SnS-type Janus monolayer Pb₂SSe having Pb–S atoms on the top face and Pb–Se atoms on the bottom face (concerted switching of the whole cell at fixed lattice vectors, s the path length through all atomic coordinates) was studied in r2SCAN+rVV10 (remark: not checked against measurements), where its polar displacement of the metals along the armchair axis at s = 0.05 Å equals 0.10 Å, its polar displacement of the metals along the armchair axis at s = 0.1 Å equals 0.08 Å, its polar displacement of the metals along the armchair axis at s = 0.15 Å equals 0.05 Å, its polar displacement of the metals along the armchair axis at s = 0.2 Å equals 0.01 Å, its polar displacement of the metals along the armchair axis at s = 0.26 Å equals -0.04 Å and its polar displacement of the metals along the armchair axis at s = 0.29 Å equals -0.06 Å.